Computed values

When Hf₀.₅Zr₀.₅O₂:Sc,H (P21/c monoclinic) with 3.12% cation-site Sc and 1.56% anion-site H (fully relaxed, single Zr₁₆Hf₁₅ScO₆₃H SQS) is calculated with GGA-PBEsol (remark: not checked against measurements), the orientationally averaged ε_∞ is 5.13.
When amorphous Co₆₅W₃₅ (a-Co₆₅W₃₅) (melt-quenched, ferromagnetic initial moments, static lattice) is calculated with LDA + Kubo-Greenwood on PBEsol geometries (remark: the same calculation in PBEsol missed its lab check on glasses; not fully relaxed; a learned potential made the glass), the spin-up residual resistivity, up being parallel to the initial moments is 230 micro-ohm cm and the ρ_res of the spin channel opposite to the starting moments alone is 240 micro-ohm cm.
We ran r²SCAN on an In atom (bonded to 6 O; 4.00 Å from the defect) at an O vacancy holding one H (charge +1; as H on metal; the missing O was bonded to 3 In and 1 Zn; nearest metals In at 1.8 Å, Zn at 2.0 Å, In at 2.2 Å, Ga at 3.5 Å and Zn at 3.7 Å) in In-Ga-Zn oxide (amorphous, 2:1:2 metal atomic ratio) (remark: not checked against measurements; a learned potential made the glass; includes a lasting rearrangement of the glass; without the cell's charged background, about 0.2 eV higher per unit of positive charge; with the core hole its sign may differ) and found that its initial-state indium 1s core-electron binding energy minus its mean value in the film without defects is -0.09 eV and its initial-state contribution to the In 1s binding energy shift, referenced to the same atom with no defect present is 0.31 eV.
We ran PBEsol ΔSCF on r²SCAN+rVV10 geometries on an In atom (in C2H6In; bonded to 2 C, and to 2 F of the surface) of reacted InMe3 (split into C2H6In (on Al and F) and CH3 (on Al)) on AlN(0001), with three F for every four top Al atoms (coverage 1.00 per nm²) (remark: its lab check passed, but had no case like this; the slab has an unscreened polarization field; the slab's own field lowers the top's lines by roughly 0.55 eV against the substrate's; its calibration, in a metal, may not carry over; other products may be lower) and found that its In 3d5/2 BE (vs. E_vac of the adsorbate-free surface, one-point calibration to experiment) is 451.78 eV.
When a Co(Mg) center in CdMg₃Te₄ (P4̄3m, #215) (atomically ordered alloy) is calculated with r²SCAN+rVV10 with HSE06 band edges (remark: such peaks were too low in GaN; this method missed its lab check on levels), the emission peak energy for radiative hole capture in charge state -1 is 1.96 eV.
We ran r²SCAN+rVV10 on zinc blende GaN co-doped with 8.33% Li and 8.33% P on the cation sites (fully relaxed, single Ga₄₀Li₄P₄N₄₈ SQS) and found that its effective coordination number of gallium is 3.8, its average length of bonds to Ga is 1.933 angstrom, its effective coordination number of phosphorus is 3.7, its average length of bonds to P is 1.675 angstrom, its effective coordination number of lithium is 3.8 and its average length of bonds to Li is 1.990 angstrom.
When a Be(Zn) center in MgSe₄Zn₃ (P4̄3m, #215) (atomically ordered alloy) is calculated with DD-RSH-CAM, the single stable charge state of the dopant is 0.00 e.
When the band of the twist of NH2 bonded to Hf and Si (mixed with the rock of NH2 bonded to Hf and Si; the lower in wavenumber of 2 such; one mode per cell) at the reacting site after the step N-HfCl2(NH2)* + NH3 → N-HfCl(NH2)2* + HCl (earlier: HfCl4 binds at N-H and loses Cl as HCl, then NH3 replaces the grafted group's Cl with NH2, releasing HCl) on (0001) face of beta-Si₃N₄ carrying 6.0 NH₂ sites and 6.0 NH sites per nm² (1.5 nm² surface cell) is calculated with r²SCAN+rVV10 (remark: the product may have lower forms), the portion of the band attributable to the stated motion is 71 %.
When CH₃OH* → CH₂OH* + H* on Ru(0001) with 1.3 2,4-dimethylpentadienyl ligands per nm² preadsorbed (1.59 nm² cell, dmpd: 2,4-dimethylpentadienyl) is calculated with harmonic transition-state theory on r²SCAN+rVV10//rev-vdW-DF2 (remark: the same calculation in rev-vdW-DF2 missed its lab check on clean surfaces' barriers; any barrier to entering the layer is left out), the log10 of the reactive uptake coefficient at 300 °C, excluding site blocking by the layer is -2.1.
When the etch step *InF3 + HF(g) → *InF3-F + H (on 1 O) (HF splitting its H-F bond) on bixbyite-structure In₂O₃(111) after fluorination, 10.1 F·nm⁻² (at a site with one In that starts bonded to O at 2.09, O at 2.17, O at 2.29, F at 2.11, F at 2.16 and F at 2.24 Å, 1.78 nm² cell) is calculated with r²SCAN+rVV10 (remark: the surface has many forms, and lower ones may exist), the In-F distance at the transition state (a bond that the reaction forms) is 2.22 Å and the scissile F–H bond length in the transition structure is 1.02 angstrom.
We ran transition-state theory with Eckart tunneling on r²SCAN-D4//ωB97X-D3(BJ) on the gas-phase protolysis TaH3Cp2 + CH3SH → TaH3(CH3S)Cp + CpH (remark: the same calculation in ωB97M-V missed its lab check on rates; part of the path wasn't followed, so the barrier may be higher) and found that its decadic logarithm of the reaction rate constant in cm³ per molecule per second at 100 °C in the high-pressure limit is -34.5, its decadic logarithm of the reaction rate constant in cm³ per molecule per second at 200 °C in the high-pressure limit is -30.2, its decadic logarithm of the reaction rate constant in cm³ per molecule per second at 300 °C in the high-pressure limit is -27.3 and its decadic logarithm of the reaction rate constant in cm³ per molecule per second at 400 °C in the high-pressure limit is -25.3.
When the gas-phase dissociative electron attachment e⁻ + PMe2(OiPr) → PMe(OiPr) + CH3⁻ is calculated with ωB97M-V//ωB97X-D3(BJ) (remark: not checked against measurements), the thermochemical onset at 0 K is 3.00 eV.
When the reaction HCl(g) → Cl(surface) + 1/2 H2(g) on initially bare GaN(10-10), after adsorbing 8.1 Cl per nm² (0.99 nm² cell) is calculated with RPBE//r²SCAN+rVV10 (remark: not checked against measurements; a rebuilt layer, which a real surface needn't reach), the average reaction energy from zero to this coverage is -0.29 eV.
We ran rev-vdW-DF2 on an ordered monolayer of the amine C10H6F17N (R-NH2 → RNH2*, R = 1H,1H,2H,2H-perfluorodecyl) on bare Pt(111) (3.75 molecules per nm², 1 per cell) (remark: this kind of calculation missed its lab check; such tilts were far too large) and found that its polar angle of the tail axis measured from the substrate normal is 29 degrees.
When La on a Hf site at the (110) twin boundary of monoclinic HfO₂ (Hf-site substitution at 1.8 Å from the boundary plane, charge -1, 1.15 nm² per solute atom) is calculated with r²SCAN (remark: not checked against measurements; no finite-size charge correction), the segregation energy E_seg (zero: solute substituting in bulk HfO₂, negative: bound) is -0.52 eV.
We ran PBEsol on r²SCAN geometries on amorphous Ni₅₅W₄₅ with one added Pt atom (inserted into the largest voids, then relaxed, average over sites) (remark: not checked against measurements; a learned potential made the glass; other atoms move most in some hops) and found that its solution energy at the transition state of the lowest-barrier hop (bulk Pt reference) is 1.68 eV.